{"formula": "Si₂GeSn", "sg": "P-4m2, No. 115", "case": "neutral Si_Ge center, periodic cell with 32 atoms", "xc": "B3LYP", "calculated widest gap near the Fermi level [eV]": 1.084, "calculated gap between filled and empty levels [eV]": 1.084}
{"formula": "KAg2AsO4", "sg": "I-42m", "xc": "SevenNet-0 (machine-learned potential)", "formation energy [eV per atom]": -1.05}
{"formula": "CdZnS₂(11-20) surface", "sg": "P3m1, No. 156", "case": "t_film = 4.0 Å", "xc": "AM05", "electron affinity [eV]": 3.32}
{"formula": "BiSbSe₂Te", "sg": "R-3m, No. 166", "case": "two-dimensional structure, 3L", "xc": "HSE", "remark": "doubtful", "ionization potential [eV]": 5.57}
{"formula": "TaNbC₂(11-20) surface", "sg": "P-6m2, No. 187", "case": "t_film = 3.7 Å", "xc": "LDA", "work function [eV]": 4.22}
{"formula": "GeBiSbTe₄", "sg": "R3m, No. 160", "case": "two-dimensional structure, 2L", "xc": "rVV10", "remark": "doubtful", "ionization potential [eV]": 4.83}
{"formula": "CsRbO₆Cl₂", "sg": "R3m, No. 160", "xc": "LAK", "remark": "doubtful: it includes the strain energy of another functional's geometry", "energy of mixing from RbO3Cl and CsO3Cl in the R3m structure [meV/atom]": 8.857}
{"formula": "YScN₂(110) surface", "sg": "P4/mmm, No. 123", "case": "t_film = 4.7 Å", "xc": "LDA", "remark": "doubtful: it includes the strain energy of another functional's geometry", "surface energy [J/m²]": 1.24}
{"formula": "MnNiZn2", "sg": "P4/mmm", "xc": "GGA-PBEsol", "density of states within about 0.2 eV of the Fermi level [states/eV per atom]": 0.607, "mean Fermi velocity [10⁵ m/s]": 4.095, "spin polarisation near the Fermi level [%]": -36.36, "largest spin moment on one atom [μB]": 2.612}
{"formula": "AgNiCuAl", "sg": "P4mm, No. 99", "xc": "GGA-PBEsol", "volume [Å³ per atom]": 13.0}
{"formula": "Al₆As₅P(10-10) surface", "sg": "P31m, No. 157", "case": "t_film = 18.1 Å", "xc": "AM05", "remark": "doubtful: it includes the strain energy of another functional's geometry", "surface energy [J/m²]": 0.67}
{"formula": "Mg₃CdS₄", "sg": "R3m, No. 160", "case": "Cu_Cd center, 1-in-4 doping, with -1.5% equibiaxial strain parallel to (111)", "xc": "GGA-PBEsol", "substitution energy [eV]": 1.72}
{"formula": "CdHgSeTe", "sg": "R3m, No. 160", "xc": "GGA-PBEsol", "formation energy [eV per atom]": -0.29}
{"formula": "MnFeCo₆Pt₂Ni₆", "sg": "I-42m, No. 121", "xc": "GGA-PBE", "net magnetic moment [μB per atom]": 1.21}
{"formula": "Li₂NbBiO₆", "sg": "R-3, No. 148", "case": "Sn_Bi center, 25% Sn substitution", "xc": "r²SCAN", "calculated widest gap near the Fermi level [eV]": 1.938, "calculated gap between filled and empty levels [eV]": 0.000}
{"formula": "LiMg₄B₃N₆", "sg": "Im-3m, No. 229", "xc": "LDA", "hole mass (harmonic mean over directions) [m_e]": 1.143}